Simulation summary

r²SCAN run on CuPtSb (No. 216) finished: D(E) averaged from about 0.2 eV below to about 0.2 eV above EF = 0.438 states/eV per atom, mean carrier speed at the Fermi energy = 9.317 10⁵ m/s, polarization-averaged intraband plasma energy = 7.260 eV, ρ0λ averaged over transport directions = 8.672 10⁻¹⁶ Ω m²
OFR2 run on Cd₃SnSeTe₃ (No. 123) finished: D(E) averaged from about 0.2 eV below to about 0.2 eV above EF = 0.217 states/eV per atom
r2SCAN+rVV10 run on WPtNi (No. 107) finished: D(E) averaged from about 0.2 eV below to about 0.2 eV above EF = 0.845 states/eV per atom, mean carrier speed at the Fermi energy = 3.833 10⁵ m/s, polarization-averaged intraband plasma energy = 5.811 eV, in-plane Drude plasma frequency = 6.338 eV, Drude ħω_p (c-axis component) = 4.581 eV, ρ0λ averaged over transport directions = 7.258 10⁻¹⁶ Ω m²
GGA-PBEsol run on Au₂HgSnTe₄ (No. 121) finished: D(E) averaged from about 0.2 eV below to about 0.2 eV above EF = 0.165 states/eV per atom, polycrystalline shear modulus in the Voigt-Reuss-Hill approximation = 13.81 GPa, modulus of elasticity (Hill average) = 38.00 GPa, c11 = 62.26 GPa, c12 = 45.30 GPa, c13 = 45.57 GPa
AM05 run on Ag4Al (Immm), at 10 GPa finished: D(E) averaged from about 0.2 eV below to about 0.2 eV above EF = 0.234 states/eV per atom
r2SCAN+rVV10 run on Hf2GaC (R-3m) finished: D(E) averaged from about 0.2 eV below to about 0.2 eV above EF = 0.251 states/eV per atom, mean carrier speed at the Fermi energy = 6.721 10⁵ m/s
GGA-PBEsol run on Au2TiAl (Fm-3m) finished: D(E) averaged from about 0.2 eV below to about 0.2 eV above EF = 0.582 states/eV per atom, mean carrier speed at the Fermi energy = 4.256 10⁵ m/s
r2SCAN+SOC run on Hf₈Pd (No. 139) finished: D(E) averaged from about 0.2 eV below to about 0.2 eV above EF = 1.150 states/eV per atom
PBEsol+U run on cubic BaFeO₃ finished: D(E) averaged from about 0.2 eV below to about 0.2 eV above EF = 0.445 states/eV per atom, spin polarization near EF = 16.28 %, maximum atom-resolved spin moment = 3.992 μ_B
HSE06 run on Cu₂AgSn₂ (No. 164) (remark: doubtful) finished: D(E) averaged from about 0.2 eV below to about 0.2 eV above EF = 0.334 states/eV per atom
GGA-PBEsol run on MgTi₂Pt₂ (No. 71), constrained to the MgSc₂Pt₂ lattice finished: D(E) averaged from about 0.2 eV below to about 0.2 eV above EF = 1.061 states/eV per atom, spin polarization near EF = 28.36 %, maximum atom-resolved spin moment = 0.291 μ_B, polarization-averaged intraband plasma energy = 3.459 eV, ρ0λ averaged over transport directions = 13.71 10⁻¹⁶ Ω m²
GGA-PBEsol run on B2 RhGa (No. 221) finished: D(E) averaged from about 0.2 eV below to about 0.2 eV above EF = 0.421 states/eV per atom, mean carrier speed at the Fermi energy = 4.711 10⁵ m/s, polarization-averaged intraband plasma energy = 5.275 eV, ρ0λ averaged over transport directions = 13.95 10⁻¹⁶ Ω m²